Simulation summary

Q: What does r²SCAN+rVV10 give for AlN (wurtzite), B content 8.33% of cation sites ((0001) film, -2% biaxial strain, one Al44B4N48 SQS) (remark: this method missed its lab check)?
A: The electromechanical coupling kt² is 2.3 %.

Task: estimate the PBEsol + Boltzmann transport result for CsCl-type NiAl(110) with one adsorbed N atom per cell (93 Å² surface cell) (remark: the same calculation in r2SCAN missed its lab check on pure metals).
Answer: diffuseness 1 - p of electron scattering (share of drift momentum lost, 0 if specular) 0.557, added resistivity times thickness per surface of a thick film (averaged over current directions) 7.67 μΩ cm nm, added resistivity times thickness per surface of a thick film (current along [001]) 4.14 μΩ cm nm, added resistivity times thickness per surface of a thick film (current along [1-10]) 11.26 μΩ cm nm, diffuse-scattering cross-section per defect 33.9 Å² and rise in resistivity times thickness over the clean surface's, scaled to one defect per nm² 4.67 μΩ cm nm

Q: What does ωB97M-V//ωB97X-D3(BJ) give for the gas-phase dissociation GaMe2(SMe)⁻ → GaMe(SMe) + CH3⁻ (remark: not checked against measurements)?
A: The dissociation energy at 0 K is 3.25 eV.

Q: What does PBEsol (partly with r²SCAN force constants) + T-matrix and Boltzmann transport give for an Au_Si center in β-Si3N4 (space group P63/m) (1×10²⁰ cm⁻³ defects in the -3 charge state, Au displaced from the lattice site on relaxation, without phonon–carrier scattering) (remark: the same calculation in r2SCAN missed its lab check on dopants that give free carriers; this method makes the pure crystal's conductivity far too high)?
A: The mean phonon-defect scattering rate from the mass change alone (2 THz) is 11 ns⁻¹, the mean phonon-defect scattering rate from the mass change alone (3 THz) is 140 ns⁻¹, the mean phonon-defect scattering rate from the mass change alone (4 THz) is 470 ns⁻¹, the mean phonon-defect scattering rate from the mass change alone (6 THz) is 130 ns⁻¹, the mean phonon-defect scattering rate from the mass change alone (8 THz) is 79 ns⁻¹ and the mean phonon-defect scattering rate from the mass change alone (12 THz) is 67 ns⁻¹.